Relaxed structures from a DFT study of Zn substituting for Ni at the Σ9 (221)[1-10] symmetric tilt grain boundary in CsCl-type NiAl

They can include metastable forms and reference structures, such as a clean host or a free molecule. Learned potentials proposed many of the starting structures, and made any amorphous part.

A periodic cell (Al84Ni83Zn), relaxed in r2SCAN with the first 21 atoms held:
168
Lattice="6.075 6.075 0 -6.075 6.075 0 0 0 27.7289" pbc="T T T"
Al -4.05 4.291 0.31
Al 0 4.291 0.31
Al 4.05 4.291 0.31
Ni 0 2.107 1.282
Ni -4.05 6.519 1.345
Ni 0 6.519 1.345
Ni 4.05 6.519 1.345
Ni -2.025 8.182 1.282
Ni 2.025 8.182 1.282
Ni -2.025 4.365 26.165
Ni 2.025 4.366 26.165
Ni 0 10.44 26.165
Ni -4.05 5.968 26.339
Ni 0 5.968 26.339
Ni 4.05 5.968 26.339
Al -2.025 2.268 27.45
Al 2.025 2.268 27.45
Al 0 8.343 27.45
Al 0 0.327 27.491
Al -2.025 6.402 27.491
Al 2.025 6.402 27.491
Al -2.025 5.581 2.277
Al 2.025 5.58 2.278
Al 0 11.657 2.277
Al -2.026 2.736 2.739
Al 2.024 2.736 2.739
Ni -4.052 4.204 2.732
Ni -0.002 4.203 2.734
Ni 4.048 4.204 2.732
Al -0.001 8.812 2.738
Ni -0.001 1.588 3.654
Ni -2.025 7.662 3.652
Ni 2.024 7.662 3.652
Al -4.05 6.261 3.997
Al -0.001 6.26 3.998
Al 4.049 6.261 3.997
Ni -2.026 4.809 4.525
Ni 2.022 4.809 4.526
Ni -0.002 10.885 4.522
Al -0.001 3.52 5.031
Al -2.027 9.596 5.027
Al 2.025 9.596 5.027
Ni -2.027 2.164 5.428
Ni 2.025 2.165 5.428
Ni -0.001 8.242 5.423
Al -0.001 0.803 5.944
Al -2.025 6.879 5.943
Al 2.023 6.879 5.943
Ni -4.048 5.543 6.397
Ni -0.001 5.542 6.4
Ni 4.047 5.543 6.397
Al -2.025 4.186 6.901
Al 2.022 4.186 6.901
Al -0.002 10.265 6.893
Ni -0.002 2.83 7.388
Ni -2.028 8.91 7.381
Ni 2.023 8.91 7.381
Al -4.051 7.572 7.826
Al -0.002 7.576 7.821
Al 4.047 7.572 7.826
Ni -0.002 0.14 8.348
Ni -2.023 6.215 8.346
Ni 2.02 6.215 8.346
Al -4.048 4.867 8.771
Al -0.003 4.862 8.774
Al 4.043 4.867 8.771
Ni -2.026 3.548 9.289
Ni 2.021 3.548 9.289
Ni -0.002 9.639 9.267
Al -0.003 2.127 9.764
Al -2.029 8.211 9.755
Al 2.023 8.211 9.755
Ni -4.05 6.849 10.139
Ni 4.043 6.849 10.14
Ni -0.003 6.852 10.131
Al -2.027 5.592 10.867
Al 2.02 5.592 10.867
Al -0.003 11.676 10.871
Ni -4.047 4.132 11.075
Ni -0.002 4.114 11.073
Ni 4.042 4.131 11.075
Al -2.03 2.806 11.624
Al 2.022 2.805 11.624
Al -0.004 8.907 11.567
Ni -0.005 1.736 12.3
Ni -2.015 7.808 12.276
Ni 2.006 7.809 12.276
Ni -0.004 6.168 12.434
Ni -4.055 6.207 12.459
Ni 4.047 6.206 12.46
Al -0.004 3.844 13.571
Al -2.031 5.788 13.616
Al 2.023 5.789 13.617
Al -2.038 9.897 13.567
Al 2.03 9.897 13.567
Al -0.004 11.842 13.618
Al -0.005 7.901 14.02
Al -4.073 7.891 14.167
Al 4.064 7.891 14.167
Ni -2.006 4.011 15.149
Ni 1.998 4.011 15.149
Ni -0.004 10.027 15.147
Ni -4.094 5.645 15.165
Ni 4.087 5.645 15.164
Ni -0.004 5.728 15.185
Al -0.003 0.497 16.157
Al -2.1 6.476 16.158
Al 2.094 6.477 16.158
Zn -0.002 8.01 16.532
Al -0.002 3.346 16.59
Ni -4.046 7.953 16.6
Ni 4.042 7.953 16.6
Al -2.113 9.513 16.614
Al 2.109 9.513 16.614
Ni -0.001 10.549 17.54
Ni -1.984 4.488 17.57
Ni 1.982 4.488 17.57
Al -4.06 5.912 17.904
Al -0.002 5.864 17.913
Al 4.055 5.912 17.904
Ni -0.003 1.287 18.405
Ni -1.993 7.377 18.365
Ni 1.989 7.376 18.366
Al -2.037 2.546 18.916
Al 2.033 2.546 18.916
Al -0.002 8.664 18.998
Ni -0.001 3.894 19.337
Ni -2.033 10 19.307
Ni 2.03 10 19.307
Al -2.028 5.291 19.837
Al 2.024 5.291 19.837
Al -0.002 11.354 19.831
Ni -4.062 6.609 20.304
Ni -0.002 6.616 20.288
Ni 4.059 6.609 20.305
Al -0.002 1.891 20.795
Al -2.029 7.971 20.783
Al 2.025 7.971 20.783
Ni -2.025 3.246 21.267
Ni 2.02 3.246 21.267
Ni -0.003 9.336 21.32
Al -4.047 4.583 21.716
Al -0.002 4.587 21.719
Al 4.042 4.583 21.716
Ni -2.028 5.948 22.239
Ni 2.022 5.949 22.239
Ni -0.003 12.015 22.239
Al -4.052 7.297 22.667
Al -0.002 7.293 22.665
Al 4.048 7.297 22.667
Ni -0.002 2.535 23.18
Ni -2.027 8.612 23.179
Ni 2.023 8.612 23.179
Al -2.025 3.952 23.648
Al 2.022 3.952 23.648
Al -0.002 10.031 23.667
Ni -4.05 5.308 24.028
Ni -0.002 5.308 24.032
Ni 4.046 5.308 24.028
Al -0.001 0.496 24.753
Al -2.027 6.57 24.751
Al 2.024 6.57 24.751
Ni -4.052 8.039 24.967
Ni -0.003 8.037 24.97
Ni 4.046 8.039 24.967
Al -0.001 3.271 25.516
Al -2.027 9.347 25.517
Al 2.025 9.346 25.517

A slab (Al84Ni83Zn), relaxed in r2SCAN with the first 21 atoms held:
168
Lattice="6.075 6.075 0 -6.075 6.075 0 0 0 39.63" pbc="T T F"
Ni -2.024 4.349 16.581
Ni 2.026 4.349 16.581
Ni 0.001 10.424 16.581
Ni -4.049 5.957 16.733
Ni 0.001 5.957 16.733
Ni 4.051 5.957 16.733
Al -2.024 2.251 17.849
Al 2.026 2.251 17.849
Al 0.001 8.326 17.849
Al 0.001 0.313 17.891
Al -2.024 6.388 17.891
Al 2.026 6.388 17.891
Al -4.049 4.27 18.435
Al 0.001 4.27 18.435
Al 4.051 4.27 18.435
Ni 0.001 2.087 19.417
Ni -2.024 8.162 19.417
Ni 2.026 8.162 19.417
Ni -4.049 6.499 19.472
Ni 0.001 6.499 19.472
Ni 4.051 6.499 19.472
Al 0.004 0.61 6.497
Al -2.021 6.685 6.497
Al 2.029 6.685 6.497
Ni -4.046 8.021 7.013
Ni 0.004 8.021 7.013
Ni 4.054 8.021 7.013
Al 0.003 3.304 7.236
Al -2.022 9.379 7.236
Al 2.028 9.379 7.236
Ni -2.021 4.577 7.86
Ni 2.029 4.577 7.86
Ni 0.003 10.652 7.86
Al -4.047 5.936 8.208
Al 0.003 5.936 8.208
Al 4.053 5.936 8.209
Ni 0.003 1.225 8.837
Ni -2.022 7.3 8.837
Ni 2.028 7.3 8.837
Al -2.023 2.574 9.283
Al 2.027 2.574 9.283
Al 0.002 8.649 9.283
Ni 0.002 3.94 9.694
Ni -2.023 10.015 9.694
Ni 2.027 10.015 9.694
Al -2.023 5.277 10.21
Al 2.027 5.277 10.21
Al 0.001 11.352 10.21
Ni -4.048 6.618 10.672
Ni 0.002 6.618 10.672
Ni 4.052 6.618 10.672
Al 0.001 1.907 11.177
Al -2.024 7.982 11.177
Al 2.026 7.982 11.177
Ni -2.024 3.258 11.645
Ni 2.026 3.257 11.645
Ni 0.001 9.332 11.645
Al -4.049 4.591 12.102
Al 0.001 4.591 12.102
Al 4.051 4.591 12.102
Ni -2.025 5.954 12.623
Ni 2.025 5.954 12.623
Ni 0 12.029 12.623
Al -4.049 7.306 13.047
Al 0.001 7.306 13.047
Al 4.051 7.306 13.047
Ni 0 2.54 13.568
Ni -2.025 8.615 13.568
Ni 2.025 8.615 13.568
Al -2.025 3.953 14.038
Al 2.025 3.953 14.038
Al 0 10.028 14.038
Ni -4.051 5.316 14.409
Ni -0.001 5.316 14.409
Ni 4.049 5.316 14.409
Al 0 0.491 15.147
Al -2.025 6.566 15.147
Al 2.025 6.566 15.147
Ni -4.051 8.033 15.359
Ni -0.001 8.033 15.359
Ni 4.049 8.033 15.359
Al 0.001 3.279 15.898
Al -2.024 9.354 15.898
Al 2.026 9.354 15.898
Al -2.024 5.571 20.412
Al 2.026 5.571 20.412
Al 0.001 11.646 20.412
Al -2.025 2.721 20.873
Al 2.025 2.721 20.873
Ni -4.051 4.188 20.868
Ni -0.001 4.19 20.867
Ni 4.05 4.188 20.868
Al 0 8.795 20.875
Ni 0 1.578 21.796
Ni -2.026 7.651 21.798
Ni 2.025 7.651 21.798
Al -4.05 6.249 22.134
Al 0 6.248 22.136
Al 4.051 6.249 22.134
Ni -2.027 4.8 22.663
Ni 2.027 4.8 22.663
Ni 0 10.872 22.662
Al 0 3.514 23.167
Al -2.024 9.584 23.17
Al 2.025 9.584 23.169
Ni -2.024 2.153 23.574
Ni 2.023 2.153 23.574
Ni -0.001 8.225 23.577
Al 0 0.791 24.089
Al -2.026 6.865 24.092
Al 2.026 6.865 24.092
Ni -4.053 5.532 24.534
Ni 0 5.533 24.539
Ni 4.053 5.532 24.534
Al -2.026 4.18 25.042
Al 2.025 4.18 25.042
Al 0 10.249 25.046
Ni -0.001 2.825 25.519
Ni -2.027 8.894 25.527
Ni 2.026 8.894 25.526
Al -4.051 7.559 25.979
Al -0.001 7.561 25.983
Al 4.05 7.559 25.979
Ni 0 0.124 26.491
Ni -2.026 6.203 26.504
Ni 2.026 6.203 26.504
Al -4.052 4.855 26.91
Al -0.001 4.861 26.919
Al 4.05 4.855 26.91
Ni -2.024 3.553 27.423
Ni 2.023 3.554 27.423
Ni -0.001 9.627 27.443
Al -0.001 2.119 27.884
Al -2.027 8.195 27.9
Al 2.024 8.195 27.9
Ni -4.053 6.814 28.305
Ni -0.001 6.835 28.312
Ni 4.051 6.814 28.305
Al -2.026 5.586 29.087
Al 2.025 5.586 29.087
Al -0.001 11.66 29.093
Ni -4.046 4.128 29.214
Ni 0.001 4.121 29.22
Ni 4.047 4.128 29.214
Al -2.023 2.787 29.725
Al 2.023 2.787 29.725
Al 0 8.886 29.759
Ni 0 1.731 30.364
Ni -2.017 7.809 30.414
Ni 2.018 7.809 30.414
Ni -4.059 6.193 30.636
Ni 0.002 6.176 30.62
Ni 4.063 6.193 30.635
Al -2.139 9.901 31.642
Al 2.144 9.901 31.642
Al 0.002 3.793 31.682
Al 0.003 0.038 32.016
Al -2.023 6 31.974
Al 2.028 6 31.974
Al -4.026 7.912 32.305
Al 0.002 7.874 32.285
Al 4.03 7.912 32.305
Ni -2 4.022 33.149
Ni 2.002 4.022 33.148
Ni -4.071 5.583 33.145
Ni 4.078 5.583 33.145
Ni 0.003 5.591 33.152
Zn 0.003 10.135 33.451

A slab (Al84Ni83Zn), relaxed in r2SCAN with the first 21 atoms held:
168
Lattice="6.075 6.075 0 -6.075 6.075 0 0 0 39.63" pbc="T T F"
Ni -2.024 4.349 16.581
Ni 2.026 4.349 16.581
Ni 0.001 10.424 16.581
Ni -4.049 5.957 16.733
Ni 0.001 5.957 16.733
Ni 4.051 5.957 16.733
Al -2.024 2.251 17.849
Al 2.026 2.251 17.849
Al 0.001 8.326 17.849
Al 0.001 0.313 17.891
Al -2.024 6.388 17.891
Al 2.026 6.388 17.891
Al -4.049 4.27 18.435
Al 0.001 4.27 18.435
Al 4.051 4.27 18.435
Ni 0.001 2.087 19.417
Ni -2.024 8.162 19.417
Ni 2.026 8.162 19.417
Ni -4.049 6.499 19.472
Ni 0.001 6.499 19.472
Ni 4.051 6.499 19.472
Al 0.004 0.61 6.497
Al -2.021 6.685 6.497
Al 2.029 6.685 6.497
Ni -4.046 8.021 7.013
Ni 0.004 8.021 7.013
Ni 4.054 8.021 7.013
Al 0.003 3.304 7.236
Al -2.022 9.379 7.236
Al 2.028 9.379 7.236
Ni -2.022 4.577 7.86
Ni 2.028 4.577 7.86
Ni 0.003 10.652 7.86
Al -4.047 5.936 8.208
Al 0.003 5.936 8.208
Al 4.053 5.936 8.208
Ni 0.003 1.225 8.837
Ni -2.022 7.3 8.837
Ni 2.028 7.3 8.837
Al -2.023 2.574 9.283
Al 2.027 2.575 9.283
Al 0.002 8.649 9.283
Ni 0.002 3.94 9.694
Ni -2.023 10.015 9.694
Ni 2.027 10.015 9.694
Al -2.024 5.277 10.21
Al 2.026 5.277 10.21
Al 0.001 11.352 10.21
Ni -4.048 6.619 10.672
Ni 0.002 6.619 10.672
Ni 4.052 6.619 10.672
Al 0.001 1.907 11.177
Al -2.024 7.982 11.177
Al 2.026 7.982 11.177
Ni -2.024 3.258 11.645
Ni 2.026 3.258 11.645
Ni 0.001 9.332 11.645
Al -4.049 4.591 12.102
Al 0.001 4.591 12.102
Al 4.051 4.591 12.102
Ni -2.025 5.954 12.623
Ni 2.025 5.954 12.623
Ni 0 12.029 12.623
Al -4.049 7.306 13.047
Al 0.001 7.306 13.047
Al 4.051 7.306 13.047
Ni 0 2.54 13.568
Ni -2.025 8.615 13.568
Ni 2.025 8.614 13.568
Al -2.025 3.953 14.038
Al 2.025 3.953 14.038
Al 0 10.028 14.038
Ni -4.051 5.316 14.409
Ni -0.001 5.316 14.409
Ni 4.049 5.316 14.409
Al 0 0.491 15.147
Al -2.025 6.566 15.147
Al 2.025 6.566 15.147
Ni -4.051 8.033 15.359
Ni -0.001 8.033 15.359
Ni 4.049 8.033 15.359
Al 0.001 3.279 15.898
Al -2.024 9.354 15.898
Al 2.026 9.354 15.898
Al -2.024 5.572 20.412
Al 2.026 5.571 20.412
Al 0.001 11.646 20.412
Al -2.025 2.721 20.873
Al 2.025 2.721 20.873
Ni -4.051 4.189 20.868
Ni -0.001 4.189 20.868
Ni 4.049 4.189 20.868
Al 0 8.796 20.873
Ni -0.001 1.577 21.797
Ni -2.024 7.652 21.797
Ni 2.025 7.652 21.796
Al -4.05 6.249 22.134
Al 0 6.249 22.135
Al 4.05 6.249 22.135
Ni -2.025 4.8 22.663
Ni 2.025 4.801 22.664
Ni 0 10.875 22.663
Al 0 3.511 23.168
Al -2.025 9.586 23.169
Al 2.025 9.586 23.169
Ni -2.026 2.154 23.573
Ni 2.024 2.154 23.571
Ni 0 8.228 23.573
Al 0 0.792 24.09
Al -2.026 6.867 24.09
Al 2.025 6.867 24.089
Ni -4.051 5.533 24.535
Ni -0.001 5.532 24.538
Ni 4.05 5.532 24.538
Al -2.026 4.179 25.045
Al 2.024 4.178 25.042
Al 0 10.253 25.045
Ni 0 2.824 25.524
Ni -2.027 8.898 25.524
Ni 2.024 8.897 25.524
Al -4.051 7.562 25.975
Al -0.001 7.561 25.979
Al 4.049 7.562 25.978
Ni -0.002 0.13 26.498
Ni -2.024 6.205 26.498
Ni 2.025 6.203 26.493
Al -4.052 4.856 26.916
Al -0.002 4.857 26.92
Al 4.05 4.856 26.92
Ni -2.024 3.551 27.434
Ni 2.024 3.56 27.425
Ni -0.004 9.626 27.433
Al -0.001 2.122 27.898
Al -2.028 8.197 27.898
Al 2.023 8.2 27.89
Ni -4.052 6.826 28.297
Ni 0.002 6.826 28.304
Ni 4.045 6.826 28.302
Al -2.025 5.584 29.068
Al 2.023 5.585 29.073
Al -0.003 11.659 29.067
Ni -4.05 4.123 29.226
Ni -0.005 4.123 29.233
Ni 4.054 4.123 29.233
Al -2.019 2.787 29.742
Al 2.025 2.812 29.723
Al -0.008 8.865 29.742
Ni 0.022 1.718 30.407
Ni -2.047 7.793 30.406
Ni 2.023 7.795 30.371
Ni -4.048 6.178 30.627
Ni 0 6.199 30.626
Ni 4.05 6.2 30.625
Al -0.002 3.798 31.697
Al -2.024 9.873 31.697
Al 2.025 9.873 31.688
Al -2.034 5.948 31.932
Al 0.011 12.022 31.931
Al 2.026 6.001 31.966
Al -4.052 7.925 32.256
Al -0.012 7.904 32.3
Al 4.063 7.905 32.3
Ni 2.025 4.016 33.134
Ni -0.013 5.607 33.141
Ni 4.068 5.606 33.141
Ni -2.052 4.023 33.164
Ni 0.025 10.097 33.163
Zn -4.05 5.505 33.614

A slab (Al84Ni83Zn), relaxed in r2SCAN with the first 21 atoms held:
168
Lattice="6.075 6.075 0 -6.075 6.075 0 0 0 39.63" pbc="T T F"
Ni -2.024 4.349 16.581
Ni 2.026 4.349 16.581
Ni 0.001 10.424 16.581
Ni -4.049 5.957 16.733
Ni 0.001 5.957 16.733
Ni 4.051 5.957 16.733
Al -2.024 2.251 17.849
Al 2.026 2.251 17.849
Al 0.001 8.326 17.849
Al 0.001 0.313 17.891
Al -2.024 6.388 17.891
Al 2.026 6.388 17.891
Al -4.049 4.27 18.435
Al 0.001 4.27 18.435
Al 4.051 4.27 18.435
Ni 0.001 2.087 19.417
Ni -2.024 8.162 19.417
Ni 2.026 8.162 19.417
Ni -4.049 6.499 19.472
Ni 0.001 6.499 19.472
Ni 4.051 6.499 19.472
Zn 0.004 10.178 5.661
Al 0.003 0.616 6.365
Al -2.029 6.693 6.479
Al 2.038 6.693 6.479
Ni 0.005 8.079 6.913
Ni -4.064 8.006 7.012
Ni 4.074 8.007 7.012
Al 0.004 3.301 7.245
Al -2.082 9.339 7.311
Al 2.09 9.339 7.313
Ni -2.012 4.596 7.864
Ni 2.021 4.595 7.863
Ni 0.004 10.67 7.943
Al -4.039 5.943 8.214
Al 4.046 5.944 8.215
Al 0.004 5.953 8.19
Ni 0.003 1.193 8.773
Ni -2.015 7.29 8.833
Ni 2.022 7.29 8.834
Al -2.014 2.573 9.284
Al 2.019 2.573 9.284
Al 0.003 8.635 9.267
Ni 0.004 3.946 9.695
Ni -2.017 10.021 9.705
Ni 2.025 10.022 9.707
Al -2.021 5.273 10.216
Al 2.026 5.273 10.215
Al 0.002 11.367 10.249
Ni -4.044 6.618 10.673
Ni 0.003 6.62 10.671
Ni 4.05 6.618 10.674
Al 0.002 1.901 11.153
Al -2.025 7.985 11.172
Al 2.029 7.985 11.172
Ni 0.002 9.328 11.634
Ni -2.015 3.254 11.653
Ni 2.018 3.253 11.652
Al -4.047 4.591 12.11
Al 0.002 4.593 12.101
Al 4.051 4.59 12.11
Ni -2.022 5.956 12.621
Ni 2.023 5.956 12.621
Ni 0 12.039 12.638
Al -4.048 7.305 13.045
Al 0.001 7.309 13.046
Al 4.05 7.306 13.045
Ni 0 2.543 13.56
Ni -2.025 8.615 13.566
Ni 2.026 8.615 13.567
Al -2.025 3.957 14.04
Al 2.027 3.957 14.039
Al 0.001 10.029 14.034
Ni -4.05 5.32 14.412
Ni 0 5.319 14.406
Ni 4.049 5.319 14.412
Al -2.023 6.567 15.148
Al 2.024 6.568 15.148
Al 0 0.492 15.151
Ni -4.052 8.034 15.355
Ni 0 8.035 15.358
Ni 4.051 8.034 15.355
Al 0.001 3.281 15.895
Al -2.024 9.355 15.896
Al 2.025 9.355 15.897
Al -2.024 5.57 20.412
Al 2.026 5.57 20.412
Al 0.001 11.646 20.411
Al -2.024 2.721 20.874
Al 2.026 2.721 20.874
Ni -4.05 4.189 20.867
Ni 0 4.188 20.867
Ni 4.05 4.189 20.867
Al 0.001 8.796 20.873
Ni 0.001 1.578 21.798
Ni -2.025 7.651 21.795
Ni 2.026 7.65 21.796
Al -4.049 6.249 22.135
Al 0.002 6.248 22.135
Al 4.052 6.249 22.135
Ni -2.023 4.799 22.662
Ni 2.026 4.8 22.662
Ni 0.002 10.873 22.66
Al 0.002 3.512 23.171
Al -2.024 9.586 23.167
Al 2.028 9.586 23.168
Ni -2.023 2.153 23.577
Ni 2.026 2.153 23.577
Ni 0.001 8.228 23.571
Al 0.002 0.791 24.093
Al -2.023 6.866 24.09
Al 2.027 6.867 24.091
Ni -4.048 5.533 24.537
Ni 0.002 5.536 24.538
Ni 4.052 5.533 24.536
Al -2.02 4.18 25.044
Al 2.025 4.181 25.045
Al 0.002 10.254 25.039
Ni 0.003 2.824 25.53
Ni -2.026 8.899 25.521
Ni 2.032 8.899 25.522
Al -4.048 7.558 25.982
Al 0.003 7.566 25.975
Al 4.054 7.558 25.983
Ni 0.004 0.123 26.503
Ni -2.019 6.207 26.503
Ni 2.027 6.207 26.504
Al -4.042 4.856 26.911
Al 0.003 4.866 26.919
Al 4.048 4.856 26.911
Ni -2.013 3.548 27.43
Ni 2.021 3.548 27.43
Ni 0.004 9.636 27.423
Al 0.003 2.11 27.904
Al -2.026 8.204 27.891
Al 2.032 8.204 27.892
Ni -4.044 6.814 28.311
Ni 0.003 6.849 28.304
Ni 4.051 6.813 28.312
Al -2.018 5.589 29.085
Al 2.026 5.588 29.087
Al 0.004 11.666 29.09
Ni -4.03 4.135 29.214
Ni 0.006 4.115 29.21
Ni 4.042 4.135 29.214
Al -2.006 2.781 29.739
Al 2.015 2.781 29.739
Al 0.005 8.915 29.728
Ni 0.004 1.7 30.438
Ni -2.003 7.822 30.38
Ni 2.013 7.822 30.382
Ni 0.006 6.187 30.598
Ni -4.063 6.187 30.657
Ni 4.075 6.186 30.658
Al -2.151 9.886 31.65
Al 2.162 9.888 31.65
Al 0.006 3.845 31.657
Al -1.995 6.049 31.955
Al 2.007 6.05 31.956
Al 0.007 11.903 32.026
Al 0.003 7.956 32.226
Al -4.139 7.909 32.32
Al 4.15 7.909 32.321
Ni -1.961 4.049 33.124
Ni 1.972 4.049 33.124
Ni -3.958 5.618 33.123
Ni 3.971 5.618 33.122
Ni 0.006 5.666 33.142
